crystal  symmetry  system  functional  remark  result  observed
Cd2MgAs2  I4_1/acd  temperature: 300  Boltzmann equation in r2SCAN+rVV10  -  average κL at 300 K (BTE, r2SCAN) 0.81 W/m-K; lowest directional κL at 300 K (r2SCAN, phonon BTE) 0.70 W/m-K; lattice thermal conductivity anisotropy ratio κ_max/κ_min at 300 K (BTE, r2SCAN) 1.24; mode-averaged phonon linewidth normalized by frequency at 300 K in r2SCAN with van der Waals corrections 3.6 %; wave-like tunneling fraction of the lattice thermal conductivity at 300 K from r2SCAN with van der Waals corrections 32 %  -
GaCuGe2P4  I-4  temperature: 300  r2SCAN+rVV10  -  lattice contribution to the c-axis thermal conductivity at 300 K from Boltzmann transport theory at the r2SCAN level 51.08 W/m-K; isotope effect P = κ_pure/κ_nat − 1 on the lattice thermal conductivity at 300 K in vdW-corrected r2SCAN 9.1 %  -
HfSi2  P6_222  -  a learned potential, quasi-harmonic to first order, on a structure that the potential relaxed and DFT didn't  -  MLIP-predicted c-axis CTE at 300 K 9.5 ppm/°C  HfSi2 (Cmcm): linear thermal expansion coefficient 8.6 10⁻⁶/K (298 K)
BeLi2Si5  P2_12_12_1  -  r2SCAN  -  net magnetic moment μ 0.00 μB/atom  -
Zr3Sm2O9  C2  -  r2SCAN  4f levels left out  theoretical E_gap 4.43 eV  -
BePt8Ir8Si7  F-43m  -  r2SCAN  -  shear modulus 89 GPa; elastic modulus 240 GPa  -
CsRbMgHg2Te4  Ima2  (110) surface  r2SCAN+rVV10  -  specific surface energy 0.25 J/m²  -
LiSi7B6  Cmce  -  time-dependent r2SCAN  -  energy of the dominant peak in the electron energy-loss spectrum from time-dependent DFT 18.3 eV  -